Relaxed structures from a DFT study of these cases:
- the sublimation Ga2(C4H11OSi)2(CH2SiMe3)4(s) → Ga2(C4H11OSi)2(CH2SiMe3)4(g) (C4H11OSi has SMILES C[Si](C)(C)C[O-], CH2SiMe3 has SMILES C[Si](C)(C)[CH2-]); molecular crystal
- the sublimation 1/2 Ga2(C4H11OSi)2(CH2SiMe3)4(s) → GaC12H33OSi3(g) (C4H11OSi has SMILES C[Si](C)(C)C[O-], CH2SiMe3 has SMILES C[Si](C)(C)[CH2-]); molecular crystal
- gaseous Ga2(C4H11OSi)2(CH2SiMe3)4 in the saturated vapor over solid Ga2(C4H11OSi)2(CH2SiMe3)4 (C4H11OSi has SMILES C[Si](C)(C)C[O-], CH2SiMe3 has SMILES C[Si](C)(C)[CH2-]); molecular crystal
- gaseous GaC12H33OSi3 in the saturated vapor over solid Ga2(C4H11OSi)2(CH2SiMe3)4 (C4H11OSi has SMILES C[Si](C)(C)C[O-], CH2SiMe3 has SMILES C[Si](C)(C)[CH2-]); molecular crystal
- gaseous Ga2(C4H11OSi)2(CH2SiMe3)4 (C4H11OSi has SMILES C[Si](C)(C)C[O-], CH2SiMe3 has SMILES C[Si](C)(C)[CH2-])
- gaseous GaC12H33OSi3, the monomer of Ga2(C4H11OSi)2(CH2SiMe3)4 (C4H11OSi has SMILES C[Si](C)(C)C[O-], CH2SiMe3 has SMILES C[Si](C)(C)[CH2-])

They can include metastable forms, forms that only their symmetry keeps from distorting, and reference structures, such as a clean host or a free molecule. Many lattices were held, and may come from another functional.

The crystal (GaC12H33OSi3), relaxed in rev-vdW-DF2 with the lattice free:
{"group": "P-1", "cell": {"a": 12.066, "b": 12.52, "c": 13.834, "alpha": 103.31, "beta": 103.83, "gamma": 91.01}, "sites": [["C", "2i", 0.0582, 0.7365, 0.5953], ["C", "2i", 0.0591, 0.4707, 0.3287], ["C", "2i", 0.0806, 0.8044, 0.0393], ["C", "2i", 0.0889, 0.1607, 0.2575], ["C", "2i", 0.0903, 0.7176, 0.3135], ["C", "2i", 0.0914, 0.5189, 0.1347], ["C", "2i", 0.1058, 0.9787, 0.7171], ["C", "2i", 0.1097, 0.0889, 0.4598], ["C", "2i", 0.1679, 0.3813, 0.6233], ["C", "2i", 0.2098, 0.3197, 0.9056], ["C", "2i", 0.242, 0.7473, 0.8956], ["C", "2i", 0.28, 0.9684, 0.0567], ["C", "2i", 0.2822, 0.2594, 0.1145], ["C", "2i", 0.2934, 0.5731, 0.3316], ["C", "2i", 0.3268, 0.5849, 0.6365], ["C", "2i", 0.327, 0.7491, 0.1228], ["C", "2i", 0.3557, 0.3595, 0.5026], ["C", "2i", 0.3737, 0.141, 0.9248], ["C", "2i", 0.3758, 0.0514, 0.3447], ["C", "2i", 0.3815, 0.846, 0.5405], ["C", "2i", 0.4172, 0.4012, 0.7384], ["C", "2i", 0.4197, 0.0889, 0.6559], ["C", "2i", 0.4521, 0.908, 0.7777], ["C", "2i", 0.4567, 0.3792, 0.0413], ["Ga", "2i", 0.0374, 0.3874, 0.5082], ["Ga", "2i", 0.4449, 0.0158, 0.0885], ["H", "2i", 0.0002, 0.5297, 0.1045], ["H", "2i", 0.0023, 0.2777, 0.7157], ["H", "2i", 0.0244, 0.8486, 0.9887], ["H", "2i", 0.0312, 0.5489, 0.7164], ["H", "2i", 0.0335, 0.1953, 0.1982], ["H", "2i", 0.046, 0.7177, 0.0179], ["H", "2i", 0.0685, 0.0857, 0.5223], ["H", "2i", 0.0686, 0.0558, 0.7465], ["H", "2i", 0.0744, 0.8402, 0.1184], ["H", "2i", 0.1007, 0.3925, 0.313], ["H", "2i", 0.1036, 0.4304, 0.112], ["H", "2i", 0.1064, 0.7039, 0.6594], ["H", "2i", 0.1133, 0.7522, 0.3971], ["H", "2i", 0.1171, 0.0828, 0.2181], ["H", "2i", 0.1229, 0.7605, 0.5578], ["H", "2i", 0.1313, 0.2649, 0.888], ["H", "2i", 0.1357, 0.7711, 0.2798], ["H", "2i", 0.1362, 0.0059, 0.4316], ["H", "2i", 0.1409, 0.5625, 0.0962], ["H", "2i", 0.149, 0.428, 0.695], ["H", "2i", 0.1591, 0.996, 0.6671], ["H", "2i", 0.163, 0.9559, 0.7831], ["H", "2i", 0.1658, 0.218, 0.2936], ["H", "2i", 0.1696, 0.2945, 0.6283], ["H", "2i", 0.1821, 0.7792, 0.837], ["H", "2i", 0.1881, 0.1448, 0.493], ["H", "2i", 0.1895, 0.4039, 0.9383], ["H", "2i", 0.2033, 0.2049, 0.0941], ["H", "2i", 0.2211, 0.6577, 0.8793], ["H", "2i", 0.2321, 0.3197, 0.8329], ["H", "2i", 0.235, 0.9995, 0.9904], ["H", "2i", 0.2494, 0.0135, 0.1227], ["H", "2i", 0.2647, 0.3409, 0.1566], ["H", "2i", 0.2668, 0.6082, 0.5724], ["H", "2i", 0.2902, 0.8429, 0.5409], ["H", "2i", 0.296, 0.3742, 0.4337], ["H", "2i", 0.2994, 0.0793, 0.8915], ["H", "2i", 0.3022, 0.66, 0.1042], ["H", "2i", 0.3079, 0.6304, 0.7083], ["H", "2i", 0.3146, 0.5907, 0.416], ["H", "2i", 0.3223, 0.7839, 0.2025], ["H", "2i", 0.3239, 0.9837, 0.284], ["H", "2i", 0.3255, 0.4929, 0.3035], ["H", "2i", 0.329, 0.7608, 0.8864], ["H", "2i", 0.3296, 0.0947, 0.6595], ["H", "2i", 0.3394, 0.129, 0.3332], ["H", "2i", 0.3406, 0.6367, 0.3105], ["H", "2i", 0.348, 0.2273, 0.1684], ["H", "2i", 0.3554, 0.2699, 0.4948], ["H", "2i", 0.3629, 0.9153, 0.7841], ["H", "2i", 0.3643, 0.0405, 0.4186], ["H", "2i", 0.3884, 0.8686, 0.4694], ["H", "2i", 0.3917, 0.4403, 0.8089], ["H", "2i", 0.3993, 0.1592, 0.8583], ["H", "2i", 0.4097, 0.7623, 0.5368], ["H", "2i", 0.4145, 0.6131, 0.6377], ["H", "2i", 0.4161, 0.3119, 0.7323], ["H", "2i", 0.4172, 0.7578, 0.12], ["H", "2i", 0.4278, 0.1118, 0.5854], ["H", "2i", 0.4312, 0.461, 0.0741], ["H", "2i", 0.4425, 0.3894, 0.503], ["H", "2i", 0.467, 0.8196, 0.7691], ["H", "2i", 0.4728, 0.1511, 0.721], ["H", "2i", 0.4751, 0.6423, 0.8991], ["H", "2i", 0.4933, 0.3863, 0.9772], ["H", "2i", 0.494, 0.5679, 0.2528], ["O", "2i", 0.0656, 0.5031, 0.4376], ["O", "2i", 0.4687, 0.0954, 0.9844], ["Si", "2i", 0.0093, 0.1359, 0.3531], ["Si", "2i", 0.1347, 0.573, 0.2784], ["Si", "2i", 0.2335, 0.8184, 0.029], ["Si", "2i", 0.3153, 0.4319, 0.6236], ["Si", "2i", 0.3306, 0.2751, 0.9985], ["Si", "2i", 0.4687, 0.9473, 0.6586]]}

A free molecule (24 C, 2 Ga, 66 H, 2 O and 6 Si atoms), relaxed in rev-vdW-DF2:
100
pbc="F F F"
H -2.218 3.989 3.575
H -2.502 2.915 2.185
H -1.622 4.443 1.96
H -0.913 1.743 5.175
H -1.178 0.578 3.863
H 0.456 0.804 4.532
H 0.713 4.376 4.681
H 2.049 3.436 3.982
H 1.303 4.755 3.048
H 2.218 -3.989 -3.575
H 2.502 -2.915 -2.185
H 1.622 -4.443 -1.96
H 0.913 -1.743 -5.175
H 1.178 -0.578 -3.863
H -0.456 -0.804 -4.532
H -0.713 -4.376 -4.681
H -2.049 -3.436 -3.982
H -1.303 -4.755 -3.048
H -5.131 -2.548 1.927
H -4.695 -1.898 3.523
H -4.855 -3.656 3.292
H -2.076 -3.994 4.484
H -1.73 -2.253 4.612
H -0.623 -3.318 3.715
H -2.98 -4.138 0.246
H -2.839 -5.21 1.657
H -1.382 -4.469 0.965
H 0.943 -3.869 0.379
H 0.991 -4.511 2.042
H 2.316 -4.864 0.91
H 4.403 -3.776 2.897
H 3.099 -3.45 4.063
H 4.222 -2.151 3.599
H 4.15 -0.98 0.731
H 2.896 -1.488 -0.425
H 4.239 -2.593 -0.015
H 5.131 2.548 -1.927
H 4.695 1.898 -3.523
H 4.855 3.656 -3.292
H 2.076 3.994 -4.484
H 1.73 2.253 -4.612
H 0.623 3.318 -3.715
H 2.98 4.138 -0.246
H 2.839 5.21 -1.657
H 1.382 4.469 -0.965
H -0.943 3.869 -0.379
H -0.991 4.511 -2.042
H -2.316 4.864 -0.91
H -4.403 3.776 -2.897
H -3.099 3.45 -4.063
H -4.222 2.151 -3.599
H -4.15 0.98 -0.731
H -2.896 1.488 0.425
H -4.239 2.593 0.015
H 1.658 1.673 1.637
H 0.823 2.954 0.764
H -1.658 -1.673 -1.637
H -0.823 -2.954 -0.764
H -2.527 -0.385 2.178
H -2.678 -1.103 0.575
H 0.896 -1.523 3.376
H 1.873 -0.295 2.562
H 2.527 0.385 -2.178
H 2.678 1.103 -0.575
H -0.896 1.523 -3.376
H -1.873 0.295 -2.562
O -0.14 1.108 0.684
O 0.14 -1.108 -0.684
C -1.771 3.595 2.647
C -0.471 1.327 4.254
C 1.093 3.931 3.748
C 1.771 -3.595 -2.647
C 0.471 -1.327 -4.254
C -1.093 -3.931 -3.748
C -4.507 -2.724 2.818
C -1.684 -3.122 3.934
C -2.443 -4.29 1.197
C 1.606 -4.085 1.232
C 3.665 -3.023 3.219
C 3.546 -1.838 0.391
C 4.507 2.724 -2.818
C 1.684 3.122 -3.934
C 2.443 4.29 -1.197
C -1.606 4.085 -1.232
C -3.665 3.023 -3.219
C -3.546 1.838 -0.391
C 0.649 2.078 1.417
C -0.649 -2.078 -1.417
C -2.159 -1.215 1.544
C 1.306 -1.229 2.394
C 2.159 1.215 -1.544
C -1.306 1.229 -2.394
Si -0.153 2.717 3.025
Si 0.153 -2.717 -3.025
Si -2.679 -2.822 2.359
Si 2.517 -2.535 1.804
Si 2.679 2.822 -2.359
Si -2.517 2.535 -1.804
Ga -0.247 -0.809 1.248
Ga 0.247 0.809 -1.248

A free molecule (24 C, 2 Ga, 66 H, 2 O and 6 Si atoms), relaxed in rev-vdW-DF2:
100
pbc="F F F"
H 0.194 4.943 3.223
H 1.36 3.91 4.086
H -0.179 4.351 4.858
H -2.895 3.06 3.751
H -2.483 3.753 2.164
H -2.821 2.015 2.311
H -0.844 1.371 5.331
H -0.839 0.19 4.006
H 0.695 0.883 4.581
H 0.399 -4.74 -2.193
H 1.412 -4.43 -3.623
H 1.837 -3.7 -2.058
H 1.477 -1.657 -4.931
H 1.859 -0.869 -3.386
H 0.466 -0.314 -4.348
H -1.125 -3.483 -5.171
H -2.091 -2.12 -4.56
H -2.154 -3.698 -3.739
H -4.921 -2.617 2.352
H -4.295 -1.995 3.896
H -4.48 -3.749 3.654
H -1.532 -4.138 4.45
H -1.311 -2.387 4.659
H -0.217 -3.299 3.595
H -1.339 -4.447 0.829
H -3.045 -4.146 0.409
H -2.632 -5.264 1.728
H 0.795 -3.877 0.331
H 1.041 -4.467 1.995
H 2.187 -4.912 0.71
H 4.543 -3.843 2.405
H 3.417 -3.359 3.695
H 4.538 -2.166 3.001
H 4.134 -1.177 0.048
H 2.748 -1.773 -0.894
H 4.105 -2.869 -0.507
H 5.376 2.286 -2.076
H 5.152 4.044 -2.251
H 4.969 3.275 -0.656
H 3.063 3.566 -4.468
H 3.241 1.803 -4.31
H 1.632 2.547 -4.192
H 2.127 4.531 -0.376
H 2.341 5.299 -1.965
H 0.91 4.291 -1.653
H -1.399 3.873 -0.078
H -1.503 4.792 -1.601
H -2.946 4.593 -0.581
H -4.477 3.509 -3.042
H -3.013 3.651 -4.044
H -3.866 2.095 -3.932
H -3.799 0.455 -1.275
H -2.898 1.085 0.129
H -4.409 1.875 -0.394
H 1.463 1.937 1.778
H 0.454 3.136 0.963
H -1.722 -1.123 -1.834
H -1.214 -2.565 -0.953
H -2.364 -0.445 2.297
H -2.623 -1.172 0.713
H 1.284 -1.357 3.169
H 2.144 -0.235 2.103
H 2.82 0.447 -1.67
H 2.688 1.321 -0.143
H -0.419 2.288 -3.185
H -1.276 0.751 -3.08
O -0.192 1.173 0.71
O 0.099 -0.95 -0.783
C 0.287 4.077 3.898
C -2.348 2.874 2.813
C -0.362 1.112 4.373
C 0.994 -3.971 -2.712
C 1.03 -1.205 -4.03
C -1.486 -2.989 -4.255
C -4.193 -2.807 3.158
C -1.264 -3.208 3.924
C -2.348 -4.314 1.248
C 1.558 -4.093 1.096
C 3.893 -3.026 2.759
C 3.48 -2.048 -0.119
C 4.777 3.145 -1.733
C 2.693 2.68 -3.928
C 1.991 4.383 -1.461
C -2.04 4.083 -0.948
C -3.561 2.985 -3.358
C -3.493 1.376 -0.75
C 0.408 2.193 1.543
C -0.833 -1.732 -1.575
C -2.023 -1.265 1.636
C 1.536 -1.159 2.112
C 2.346 1.323 -1.193
C -0.954 1.623 -2.482
Si -0.531 2.547 3.165
Si -0.051 -2.471 -3.153
Si -2.434 -2.888 2.479
Si 2.601 -2.565 1.464
Si 2.941 2.87 -2.068
Si -2.495 2.506 -1.875
Ga -0.163 -0.777 1.181
Ga 0.397 0.985 -1.185

A free molecule (12 C, 1 Ga, 33 H, 1 O and 3 Si atoms), relaxed in rev-vdW-DF2:
50
pbc="F F F"
H 0.586 -1.805 -3.687
H 0.426 -1.748 -1.915
H -0.491 -0.606 -2.931
H 3.683 -1.552 -3.381
H 3.537 -1.434 -1.609
H 4.386 -0.162 -2.519
H 2.102 0.567 -5.173
H 2.765 1.91 -4.216
H 1.003 1.725 -4.391
H -2.542 4.616 -0.141
H -3.052 4.505 1.559
H -4.103 3.868 0.271
H -4.188 1.112 1.712
H -3.115 1.715 2.996
H -2.688 0.241 2.096
H -1.735 2.046 -1.711
H -3.289 1.294 -1.285
H -1.767 0.455 -0.917
H -1.066 -1.656 0.091
H -2.103 -2.027 1.494
H -1.376 -3.343 0.548
H -0.118 -4.562 3.105
H -0.854 -3.263 4.073
H 0.897 -3.562 4.171
H 2.726 -2.926 1.728
H 2.054 -2.084 0.309
H 1.684 -3.814 0.59
H 2.532 1.896 -1.108
H 0.775 1.845 -1.343
H -0.427 2.971 2.305
H 0.11 3.186 0.617
H -0.139 -0.354 3.548
H 1.599 -0.568 3.25
O 1.566 0.374 -0.035
Ga 0.563 0.82 1.419
C 0.473 -1.129 -2.824
C 3.528 -0.852 -2.544
C 1.948 1.172 -4.265
C -3.055 3.975 0.593
C -3.132 1.244 1.999
C -2.252 1.445 -0.945
C -1.193 -2.333 0.952
C 0.036 -3.538 3.484
C 1.838 -2.839 1.081
C 1.67 1.203 -1.205
C -0.429 2.51 1.302
C 0.605 -0.595 2.769
Si 1.908 0.085 -2.724
Si -2.212 2.297 0.735
Si 0.326 -2.325 2.071
